Task: estimate the r2SCAN+D3(BJ) result for the (10-10) facet of GaIn<sub>5</sub>N<sub>6</sub> (No. 157) (5.2 Å film).
Answer: EA 4.65 eV

Q: What does PBE0@PBE give for a neutral Se vacancy (site 2 of 4) in a sheet of GeSb2Se4 (28-atom cell) (remark: doubtful)?
A: The EA is 4.23 eV.

Q: What does HSE06@PBE give for the (010) surface of Pb2Bi2Te5 (Cm) (9.5 Å film) (remark: doubtful: the step to a band edge, which was taken from another method's bands, may not hold here)?
A: The EA is 4.42 eV.

Q: What does PBE+D3 give for the (0 1 0) facet of antimony phosphate (No. 11) (18.2 Å film)?
A: The EA is 3.19 eV.

Q: What does HSE06@PBE give for the (100) surface of Zr2O2STe (P21) (17.4 Å film)?
A: The EA is 3.66 eV.

Q: What does DFT (PBE) give for the (1 0 0) facet of tetragonal hafnium oxide (5.4 Å film)?
A: The EA is 2.21 eV.
When HfO2 (phase not stated) is measured, the electron affinity is 2.7 eV.

Task: estimate the HSEsol result for a neutral Ga-on-Se antisite in a sheet of Ga2TeSe (36-atom cell) (remark: doubtful: the step to a band edge, which was taken from another method's bands, may not hold here).
Answer: EA 4.94 eV

Q: What does DFT (PBE) give for the (0 1 0) facet of AlGa<sub>3</sub>P<sub>2</sub>As<sub>2</sub> (No. 8) (9.8 Å film)?
A: The EA is 4.38 eV.